Calculated properties

GGA-PBE run on MnRh2Ge (Fm-3m), on the lattice of MnCo2Ge finished: calculated VBM–CBM gap = 0.0 eV